First-principles data

r2SCAN run on Cs2ZrO3 (space group Cmcm) finished: net magnetic moment = 0.0 μB/atom